* beryllium manganese oxide (BeMnO2) (space group No. 122): r2SCAN+U largest atomic moment 3.98 μB, magnetisation 0.00 T, lead of parallel spins over the best other order -203 meV per magnetic atom
* intermetallic SrCuAl3 (space group No. 107): r2SCAN shear modulus 46 GPa, Young's modulus 112 GPa